{"compound": "Ti3CuAl2", "space_group": "P2/m", "method": "PBEsol", "polycrystalline longitudinal sound velocity [km s⁻¹]": 6.531, "speed of sound (shear waves, polycrystal) [km s⁻¹]": 3.512, "elastic Debye temperature θD [K]": 472.7}
{"compound": "tetragonal W₃MoRu₂", "space_group": "P4/mmm", "system": "at the lattice parameters of Nb₃MoRu₂", "method": "r2SCAN", "electronic DOS in a window of about ±0.2 eV centered on the Fermi energy [states/eV per atom]": 1.365, "ħω_p (directional average) [eV]": 4.930, "free-carrier plasma energy in the ab plane [eV]": 5.224, "bare c-axis plasma frequency ωp,c [eV]": 4.280, "⟨ρλ⟩ (orientational average) [10⁻¹⁶ Ω m²]": 7.719, "basal-plane ρλ [10⁻¹⁶ Ω m²]": 6.654}
{"compound": "CoSi", "space_group": "Pnma", "method": "CHGNet 0.3.0 (machine-learned potential)", "atomic volume [A^3/atom]": 12}
{"compound": "hexagonal YN", "space_group": "P6₃/mmc", "method": "PBEsol", "compression modulus [GPa]": 138}
{"compound": "monoclinic Li₂TeI₃Br₃", "space_group": "Cm", "method": "optB88-vdW", "atomic volume [A^3/atom]": 32}
{"compound": "tetragonal AuPt₂Zn", "space_group": "I4̄m2", "system": "-2% (001) biaxial strain", "method": "r2SCAN", "electronic DOS in a window of about ±0.2 eV centered on the Fermi energy [states/eV per atom]": 0.604, "Fermi velocity averaged over the Fermi surface [10⁵ m/s]": 4.393, "strain energy Es [meV per atom]": 5.858, "average in-plane stress (σxx + σyy)/2 (tensile > 0) [GPa]": -3.161}
{"compound": "monoclinic BiAsSe", "space_group": "C2/m", "system": "pressure: 1 GPa", "method": "r2SCAN+D3(BJ)", "atomic volume [A^3/atom]": 27}
{"compound": "LaScGa2", "space_group": "P4/mmm", "method": "HISS", "electronic DOS in a window of about ±0.2 eV centered on the Fermi energy [states/eV per atom]": 0.437, "Fermi velocity averaged over the Fermi surface [10⁵ m/s]": 5.300, "G_VRH [GPa]": 41.74, "isotropic Young's modulus in the Voigt–Reuss–Hill (VRH) scheme [GPa]": 104.3, "C11 [GPa]": 93.69, "C12 [GPa]": 60.38}
{"compound": "trigonal Ca₂PbSe₃", "space_group": "P3̄m1", "method": "HSE06", "electron effective mass [m_0]": 0.25}
{"compound": "orthorhombic CsAuZnSe₂", "space_group": "Cmme", "system": "[001]–[100] shear strain: +1.12%", "method": "r2SCAN", "⟨dNN⟩ [angstrom]": 2.715, "shortest Cs nearest-neighbour distance [angstrom]": 3.754, "distance from cesium to the furthest atom in its first coordination sphere [angstrom]": 3.814}
{"compound": "cubic CaGa₃", "space_group": "Pm3̄m", "method": "HSE06", "atomic volume [A^3/atom]": 20}
{"compound": "rhombohedral CaIn₂PbBr₆", "space_group": "R3", "system": "-3% [0001] uniaxial strain", "method": "r2SCAN+SOC", "atomic volume [A^3/atom]": 36}